Calculated properties

According to PBEsol, monoclinic HfO2 (P21/c) (epitaxially strained to the (011) plane of the polar phase at 0% biaxial strain, in its own lowest-energy orientation) (remark: not checked against measurements) has a shortest axis of the pseudocubic unit cell of 5.080 angstrom, an intermediate pseudocubic lattice parameter of 5.228 angstrom and a length of the longest pseudocubic cell edge of 5.383 angstrom. According to HSE06 ΔSCF on r2SCAN+rVV10 geometries, a surface N atom (bonded to 3 Si; 1.7 Å below the surface's top heavy atom; one of 3 alike) of β-Si3N4(0001) with 6.0 Cl and 6.0 NH per nm² (remark: its lab check passed, but had no case like this) has a N 1s binding energy (referenced to the vacuum level, calibrated to one measured line) of 402.69 eV and a ΔEB(N 1s) relative to the substrate line of -0.03 eV. According to optB88-vdW//rev-vdW-DF2, an adlayer of RhCp on Rh(111) (slab cell with a surface area of 1.57 nm²) (remark: not checked against measurements) has a mean reaction energy per adsorbate for forming the adlayer from Rh(s), CH4(g) and H2(g), at 5.7 nm⁻² of 5.93 eV. According to ωB97M-V//ωB97X-D3(BJ), PtCl⁻ → Cl⁻ + Pt (gas phase) (remark: not checked against measurements; unsure, as CCSD(T) disagrees; includes a large, rough spin-orbit shift; a ground state's spin is unsure) has an energy change on dissociation at 0 K of 1.85 eV.